First-principles data

Sr2CaIn2Bi4 (C2/m, #12) by r2SCAN+rVV10 => permittivity at 633 nm (ε1) 9.0, permittivity at 633 nm (ε2) 14
Na2Ag2HfTe4 (C2/m, #12) by r2SCAN+rVV10 => permittivity at 633 nm (ε1) 12, permittivity at 633 nm (ε2) 9.8
Sr2Au3ZnGe4 (P-4m2, #115) by r2SCAN => permittivity at 633 nm (ε1) -1.9, permittivity at 633 nm (ε2) 11
Mg2IrAg (P4/mmm) by r2SCAN => permittivity at 633 nm (ε1) -10, permittivity at 633 nm (ε2) 18
Ti4CoRh3 (P4/mmm, #123) by r2SCAN => permittivity at 633 nm (ε1) 2.7, permittivity at 633 nm (ε2) 16
Y2Si3 (Imm2, #44) by r2SCAN => permittivity at 633 nm (ε1) 4.5, permittivity at 633 nm (ε2) 19
LaCo2 (P6/mmm, #191) by r2SCAN => permittivity at 633 nm (ε1) 9.6, permittivity at 633 nm (ε2) 35
Ti4Ge2CN (P-3m1, #164) by r2SCAN => permittivity at 633 nm (ε1) 3.2, permittivity at 633 nm (ε2) 19
Sr3Au3Zn2 (Cmcm, #63) by r2SCAN => permittivity at 633 nm (ε1) -7.8, permittivity at 633 nm (ε2) 14
Ti3MoC3 (Cmcm, #63) by r2SCAN => permittivity at 633 nm (ε1) 4.9, permittivity at 633 nm (ε2) 19
CuIn3 (P21/m) by r2SCAN => permittivity at 633 nm (ε1) -38, permittivity at 633 nm (ε2) 26
CaScAs (I4/mmm, #139) by r2SCAN => permittivity at 633 nm (ε1) 6.1, permittivity at 633 nm (ε2) 4.7